PBEsol+DMFT gives Fe2BiSbO8 (Immm) (uniaxial [100] strain of +1.6%) a largest persistent d-electron local moment in the paramagnet of 4.702 μ_B and a largest instantaneous d-electron local moment of 4.731 μ_B. GGA-PBEsol gives Pt2Mo-type VNi2 (Immm) (biaxial ε∥ = -0.8%, (010) plane) (remark: without LO-TO splitting) a highest Γ-point phonon frequency of 281 1/cm. MACE-MPA-0 (machine-learned potential) gives ZnHg3S4 (R3m) a C44 of 14.93 GPa, a Poisson's ratio from the Hill-averaged bulk and shear moduli of 0.352, a longitudinal sound velocity vl (polycrystalline) of 3.359 km/s, an isotropic aggregate VS of 1.604 km/s and a θD from elastic constants of 182.9 K. PBEsol+DMFT gives ZrV2S4Se2 (P-3m1) (-2.25% biaxial strain in the (0001) plane) a largest persistent d-electron local moment in the paramagnet of 0.746 μ_B, a largest instantaneous d-electron local moment of 1.931 μ_B and a quasiparticle mass renormalisation of 1.711. MACE-MPA-0 (machine-learned potential) gives TiZn2Si (P4/mmm) (biaxial ε∥ = -2%, (001) plane) a min. optical phonon freq. at Γ (imag. as negative) of 138.1 1/cm. MACE-MPA-0 (machine-learned potential) gives Hf2OSe (R3m) (remark: without LO-TO splitting) a highest Γ-point phonon frequency of 281 1/cm. GGA-PBEsol predicts that CdIn4Sb4Se (R3m) has a min. optical phonon freq. at Γ (imag. as negative) of 23.69 1/cm. EAM (force field) predicts that Co2AgAl (P3m1) has a min. optical phonon freq. at Γ (imag. as negative) of 71.42 1/cm. HISS gives ZrCoZn (Cmcm) a calculated band gap of 0.00 eV. rMS-RPBEl predicts that CaPdRuSiGe (C222_1) has a heat of formation of -0.69 eV per atom. rev-vdW-DF2 gives ZrSSe (P3m1) (1.5 GPa) an atomic volume of 22.9 A^3/atom. rVV10 gives GeBrI (C2/m) an atomic volume of 33.3 A^3/atom. r2SCAN+D3(BJ)-ATM gives SrSc2S4 (I422) (cell parameters taken from SrAl2S4) a total (electronic + ionic) dielectric constant of 10.6. HISS gives PdNi2Al (P4/mmm) (uniaxial [001] strain of -1.5%) (remark: doubtful: it relaxed to a cell whose proportions differ from the given one's by over 8%) an atomic volume of 12.8 A^3/atom. r²SCAN gives KTaO3 (R-3) a calculated band gap of 5.08 eV. In experiments on KTaO3 (perovskite, Pm-3m), the band gap is 3.5 eV. GGA-PBEsol gives V2MoRu (P4/mmm) a density of states within about 0.2 eV of the Fermi energy of 0.495 states/eV per atom, a mean Fermi velocity ⟨vF⟩ of 4.618 10⁵ m/s, a Hill-averaged shear modulus GH of 119.3 GPa, a Young's modulus E in the Hill approximation of 311.0 GPa, a C11 of 410.3 GPa and a C12 of 217.7 GPa. GGA-PBEsol predicts that Ti3Si (Pm-3n) (cell parameters taken from V3Si) (remark: without LO-TO splitting) has a highest Γ-point phonon frequency of 406 1/cm. r²SCAN predicts that Al4PAs3 (R3m) (4 GPa) has an atomic volume of 21.3 A^3/atom. LDA predicts that Pt2Cu (I4/mmm) has an atomic volume of 13.6 A^3/atom. vdW-DF2 predicts that BaRaCaSO6 (F-43m) has an electron effective mass m* of 0.49 mₑ. r²SCAN predicts that HfPt2Zn (P4/mmm) has a density of states within about 0.2 eV of the Fermi energy of 0.510 states/eV per atom, an isotropically averaged Drude plasma energy of 5.012 eV, a free-carrier plasma energy in the ab plane of 2.556 eV, a ħω_p,c of 7.892 eV, a ρ × λ (directional average) of 12.98 10⁻¹⁶ Ω m² and a ρ0λ within the basal plane of 42.61 10⁻¹⁶ Ω m². MS1 gives Rh3CuTi4 (P4/mmm) (remark: doubtful: it includes the strain energy of another functional's geometry) a heat of formation of -0.65 eV per atom. SevenNet-0 (machine-learned potential) predicts that Y2Sc6O (Fm-3m) has an atomic volume of 23.9 A^3/atom. r²SCAN predicts that Cu2GaAlSe4 (I-4) has a heat of formation of -0.66 eV per atom.